DFT results

Q: What does r2SCAN-L give for HfZrTi2Nb4Ge4 (No. 38)?
A: The theoretical band gap Eg is 0.00 eV.

Task: estimate the PET-OMat-S (machine-learned potential) result for Y4Zn3Ga (No. 166) (remark: without LO-TO splitting).
Answer: maximum zone-center phonon frequency (no LO-TO splitting) 154 cm-1

Task: estimate the SevenNet-l3i5 (machine-learned potential) result for Ag2GeS3 (No. 36) (+2.4% biaxial strain in the (100) plane).
Answer: energy relative to the unstrained structure 4.394 meV/atom and ⟨σ∥⟩ (tension positive) 1.287 GPa

Task: estimate the rVV10 result for C24H15F6O8PSe8 (No. 2).
Answer: mass per unit volume 2.719 g/cm3, mean nearest-neighbor separation 1.348 Å, lattice constant a 7.300 Å, unit cell dimension b 10.07 Å, unit-cell edge length c 10.99 Å and average of the 2 shortest interatomic distances from the Se site 1.906 Å

Task: estimate the AM05 result for ordered GeTe0.5S1.5 (No. 5) (+1% uniaxial strain along [010]).
Answer: onset of the high-absorption region (α ≥ 10/μm) 2.138 eV, optical reflectance for 589 nm light 31.92 %, index of refraction n for 589 nm light 3.550, k at 589 nm 0.392, index of refraction n for 193 nm light 1.866 and k at 193 nm 1.880

Task: estimate the HSE06 result for InGa4P4Sb (No. 44).
Answer: theoretical band gap Eg 0.89 eV

Task: estimate the r²SCAN result for Au2CuIn (No. 123).
Answer: theoretical band gap Eg 0.00 eV

Q: What does LDA give for ZrTi3Co2Pb2 (No. 6)?
A: The electronic density of states near the Fermi level (within about 0.2 eV) is 0.879 states/eV per atom.

Task: estimate the MACE-MPA-0 (machine-learned potential) result for KAsS3 (No. 71).
Answer: ΔEf -0.45 eV atom⁻¹

Q: What does MS-PBEl give for Ga2Se2Te (No. 109) (-1% biaxial strain in the (100) plane)?
A: The hole conductivity effective mass (directional harmonic mean) is 0.508 m_0, the energy relative to the unstrained structure is 1.380 meV/atom and the ⟨σ∥⟩ (tension positive) is -0.505 GPa.

Task: estimate the r²SCAN result for MnPb4 (Fmmm) (-1% biaxial strain in the (001) plane) (remark: not the ground state).
Answer: volume per atom 29.2 Å^3/atom

Q: What does optB86b-vdW give for CoIrHf3Si4 (No. 8)?
A: The electronic density of states near the Fermi level (within about 0.2 eV) is 0.531 states/eV per atom.